DFT results

crystal, space group, system, method, remark, density of states within about 0.2 eV of the Fermi level [states/eV per atom]
BiSb2Te4, R-3m, "atomically thin sheet, layer number N = 1", HSE06+D3(BJ), doubtful, 0.492